Computed values

According to r2SCAN meta-GGA, Sr2RhHfO6 (space group Fm-3m) has a highest-frequency O NQR line of 1.24 MHz. According to r2SCAN meta-GGA, NaSrIrH6 (space group F-43m) has a highest-frequency H NQR line of 0.064 MHz.